N2O/Al(111), clean surface, not dissociated, surface concentration 0.91E14 cm-2
functional: r2SCAN+rVV10
remark: at best metastable, as a reacted form is lower in r2SCAN+rVV10
min. d(N–Al), adsorbate N to surface Al: 1.95 Å
min. d(O–Al), adsorbate O to surface Al: 1.91 Å
largest change in N-N bond length on adsorption: 0.215 Å
largest-magnitude change in N-O bond length on adsorption (signed): 0.126 Å